At the HSE06 on r²SCAN geometries level, an O atom (bonded to 3 In and 1 Ga at 1.92 to 2.42 Å) in amorphous phase of InGaZnO₄ (3 K/ps quench) (pristine, quenched model 7) (remark: such values missed their lab check; a learned potential made the glass) shows a quadrupole coupling C_Q of ¹⁷O of -3.07 MHz.
At the LAK on r²SCAN geometries level, an O atom (bonded to 3 In and 1 Zn; 3.61 Å from the defect) at an O vacancy (charge 0; the missing O was bonded to 1 In and 3 Zn; nearest metals In at 1.7 Å, Zn at 2.0 Å, Zn at 2.3 Å, Zn at 2.5 Å and Zn at 3.4 Å) in amorphous mixed oxide of indium, gallium and zinc in the atomic proportions 3:1:2 (remark: such values missed their lab check; a learned potential made the glass; it may ionize in a larger cell) shows a quadrupole coupling C_Q of ¹⁷O of 1.11 MHz.
According to HSE06 on r²SCAN geometries, an O atom (bonded to 3 In; 2.81 Å from the defect) at an O vacancy holding two H (charge 0; as two H on metals; the missing O was bonded to 1 In, 2 Ga and 1 Zn; nearest metals Ga at 1.8 Å, Ga at 2.1 Å, In at 2.1 Å, Zn at 2.6 Å and Zn at 3.6 Å) in amorphous mixed oxide of indium, gallium and zinc in the atomic proportions 1:2:1 (remark: such values missed their lab check; a learned potential made the glass) has a quadrupole coupling C_Q of ¹⁷O of 6.18 MHz.
At the r2SCAN level, an O atom (bonded to 1 In, 1 Ga and 2 Zn; 3.26 Å from the defect) at interstitial H (charge -1; as H on metal; nearest metals Zn at 1.5 Å, In at 2.0 Å, In at 3.3 Å, Zn at 3.6 Å and In at 3.7 Å) in amorphous mixed oxide of indium, gallium and zinc in the atomic proportions 1:1:2 (remark: such values missed their lab check; a learned potential made the glass; usually not the lowest form at this charge; includes a lasting rearrangement of the glass) shows a quadrupole coupling C_Q of ¹⁷O of 2.39 MHz and a field-gradient asymmetry η of 0.65.
At the LAK on r²SCAN geometries level, an O atom (bonded to 1 In and 2 Ga at 1.81 to 2.31 Å) in amorphous indium gallium oxide with an atomic In:Ga ratio of 3:1 (pristine, quenched model 3) (remark: such values missed their lab check; a learned potential made the glass) shows a quadrupole coupling C_Q of ¹⁷O of 5.71 MHz.
At the LAK on r²SCAN geometries level, an O atom (bonded to 3 In; 2.71 Å from the defect) at an O vacancy holding one H (charge -1; as H on metal; the missing O was bonded to 2 In and 2 Zn; nearest metals Zn at 1.5 Å, Zn at 2.1 Å, In at 2.5 Å, In at 2.5 Å and In at 2.9 Å) in amorphous In-Ga-Zn oxide (In:Ga:Zn = 2:1:1) (remark: such values missed their lab check; a learned potential made the glass; it may ionize in a larger cell; metals trap two of the electrons, and in HSE06 such forms are almost never as stable as charge +1; includes a lasting rearrangement of the glass) shows a quadrupole coupling C_Q of ¹⁷O of 4.84 MHz.
At the LAK on r²SCAN geometries level, an O atom (bonded to 4 In; 3.42 Å from the defect) at interstitial H (charge +1; as a hydroxyl; nearest metals In at 2.5 Å, In at 2.7 Å, Ga at 2.7 Å, In at 2.8 Å and In at 2.9 Å) in amorphous mixed oxide of indium, gallium and zinc in the atomic proportions 10:1:1 (remark: such values missed their lab check; a learned potential made the glass; includes a lasting rearrangement of the glass) shows a quadrupole coupling C_Q of ¹⁷O of 1.44 MHz.
According to HSE06 on r²SCAN geometries, an O atom (bonded to 1 In and 3 Zn at 1.95 to 2.28 Å) in amorphous indium zinc oxide with an atomic In:Zn ratio of 1:3 (pristine, quenched model 4) (remark: such values missed their lab check; a learned potential made the glass) has a quadrupole coupling C_Q of ¹⁷O of 3.41 MHz.
According to LAK on r²SCAN geometries, an O atom (bonded to 3 Ga; 2.69 Å from the defect) at an O vacancy holding one H (charge -1; as H on metal; the missing O was bonded to 3 Ga; nearest metals Ga at 1.3 Å, Ga at 1.8 Å, Ga at 2.5 Å, Ga at 3.0 Å and Ga at 3.1 Å) in amorphous Ga2O3 (remark: such values missed their lab check; a learned potential made the glass; metals trap two of the electrons, and in HSE06 such forms are almost never as stable as charge +1) has a quadrupole coupling C_Q of ¹⁷O of 5.49 MHz.
According to r2SCAN, an O atom (bonded to 2 In and 1 Zn; 3.64 Å from the defect) at an O vacancy holding one H (charge +1; as H on metal; the missing O was bonded to 2 In and 1 Zn; nearest metals In at 1.9 Å, In at 2.2 Å, Zn at 3.0 Å, Ga at 3.2 Å and In at 3.7 Å) in amorphous mixed oxide of indium, gallium and zinc in the atomic proportions 3:1:1 (remark: such values missed their lab check; a learned potential made the glass; includes a lasting rearrangement of the glass) has a quadrupole coupling C_Q of ¹⁷O of 4.45 MHz and a field-gradient asymmetry η of 0.73.
At the HSE06 on r²SCAN geometries level, an O atom (of a hydroxyl; neighbours Ga at 1.98 Å (which has 5 O), In at 2.29 Å (5 O), In at 2.57 Å (4 O); H at 0.976 Å; 0.98 Å from the defect) at interstitial H (charge -1; as a hydroxyl; nearest metals Ga at 2.6 Å, Ga at 2.6 Å, In at 2.8 Å, Ga at 3.1 Å and Ga at 3.1 Å) in amorphous indium gallium oxide with an atomic In:Ga ratio of 1:5 (remark: such values missed their lab check; a learned potential made the glass; metals trap two of the electrons, and in HSE06 such forms are almost never as stable as charge +1) shows a quadrupole coupling C_Q of ¹⁷O of -5.82 MHz and a field-gradient asymmetry η of 0.66.
At the r2SCAN level, an O atom (bonded to 4 In; 2.82 Å from the defect) at interstitial H (charge +1; as a hydroxyl; nearest metals In at 2.5 Å, In at 2.6 Å, In at 2.7 Å, In at 2.9 Å and In at 3.0 Å) in amorphous indium zinc oxide with an atomic In:Zn ratio of 5:1 (remark: such values missed their lab check; a learned potential made the glass) shows a quadrupole coupling C_Q of ¹⁷O of 3.56 MHz and a field-gradient asymmetry η of 0.18.
At the r2SCAN level, an O atom (bonded to 2 In, 1 Ga and 1 Zn at 1.83 to 2.32 Å) in amorphous In-Ga-Zn oxide (In:Ga:Zn = 1:3:2) (defect-free, quenched sample 3) (remark: such values missed their lab check; a learned potential made the glass; the sign means little, as η is near 1) shows a quadrupole coupling C_Q of ¹⁷O of 3.72 MHz and a field-gradient asymmetry η of 0.98.
According to LAK on r²SCAN geometries, an O atom (bonded to 1 In and 3 Zn; 2.59 Å from the defect) at an O vacancy (charge 0; the missing O was bonded to 1 In and 3 Zn; nearest metals In at 1.5 Å, Zn at 1.7 Å, Zn at 2.4 Å, Zn at 2.4 Å and In at 3.4 Å) in amorphous In-Zn oxide (In:Zn = 1:1) (remark: such values missed their lab check; a learned potential made the glass) has a quadrupole coupling C_Q of ¹⁷O of -3.51 MHz.
At the r2SCAN level, an O atom (bonded to 3 In and 1 Zn; 2.96 Å from the defect) (the lower in coupling of 2 such) at an O vacancy holding one H (charge -1; as H on metal; the missing O was bonded to 1 Ga and 2 Zn; nearest metals In at 1.6 Å, In at 1.8 Å, Zn at 1.9 Å, Zn at 3.5 Å and In at 3.6 Å) in amorphous In-Ga-Zn oxide (In:Ga:Zn = 5:1:3) (remark: such values missed their lab check; a learned potential made the glass; it may ionize in a larger cell; metals trap two of the electrons, and in HSE06 such forms are almost never as stable as charge +1) shows a quadrupole coupling C_Q of ¹⁷O of 0.84 MHz and a field-gradient asymmetry η of 0.37.
According to r2SCAN, an O atom (bonded to 3 In; 2.91 Å from the defect) at an O vacancy (charge 0; the missing O was bonded to 3 In; nearest metals In at 1.7 Å, In at 1.8 Å, In at 2.8 Å, In at 3.3 Å and In at 3.7 Å) in amorphous indium zinc oxide with an atomic In:Zn ratio of 2:1 (remark: such values missed their lab check; a learned potential made the glass) has a quadrupole coupling C_Q of ¹⁷O of 2.54 MHz and a field-gradient asymmetry η of 0.63.